First-principles data

compound; system; theory; remark; result
InGaZnO4 quenched into the amorphous state at 270 K ps⁻¹; "In atom (bonded to 5 O; 2.19 Å from the defect) at an O vacancy (charge +2; the missing O was bonded to 1 In, 2 Ga and 1 Zn; nearest metals Ga at 2.1 Å, In at 2.2 Å, Ga at 2.3 Å, Zn at 2.4 Å and Ga at 3.6 Å)"; LAK on r2SCAN geometries; "such values missed their lab check, which had only other elements; a learned potential made the glass"; nuclear quadrupole interaction constant C_Q(¹¹⁵In) -250 MHz
In-Ga-Zn oxide (amorphous, 3:2:1 metal atomic ratio); "In atom (with a share of the trapped electrons; neighbours O at 2.09, 2.12, 2.15 and 2.50 Å; nearest metal In at 2.92 Å; 3.59 Å from the defect) at interstitial H (charge -1; as a hydroxyl; nearest metals Ga at 2.4 Å, In at 2.8 Å, In at 2.9 Å, In at 3.1 Å and Ga at 3.1 Å)"; r²SCAN; "such values missed their lab check, which had only other elements; a learned potential made the glass; metals trap two of the electrons, and in HSE06 such forms are almost never as stable as charge +1; includes a lasting rearrangement of the glass"; "nuclear quadrupole interaction constant C_Q(¹¹⁵In) 176 MHz; EFG asymmetry parameter η 0.56"
amorphous In2O3; "In atom (with a share of the trapped electrons; neighbours O at 2.12, 2.16, 2.21, 2.35 and 2.63 Å; nearest metal In at 3.11 Å; 2.0 Å from the defect) at an O vacancy (charge 0; the missing O was bonded to 4 In; nearest metals In at 2.0 Å, In at 2.0 Å, In at 2.4 Å, In at 2.7 Å and In at 4.0 Å)"; LAK on r2SCAN geometries; "such values missed their lab check, which had only other elements; a learned potential made the glass; it may ionize in a larger cell"; "nuclear quadrupole interaction constant C_Q(¹¹⁵In) -152 MHz; EFG asymmetry parameter η 0.61"
In-Ga-Zn oxide (amorphous, 5:1:3 metal atomic ratio); "In atom (bonded to 5 O; to 6 O without the defect; 2.45 Å from the defect) at an O vacancy (charge 0; the missing O was bonded to 3 In and 1 Zn; nearest metals Zn at 1.6 Å, In at 2.0 Å, In at 2.2 Å, In at 2.4 Å and In at 3.6 Å)"; r²SCAN; "such values missed their lab check, which had only other elements; a learned potential made the glass; it may ionize in a larger cell"; "nuclear quadrupole interaction constant C_Q(¹¹⁵In) 171 MHz; EFG asymmetry parameter η 0.51"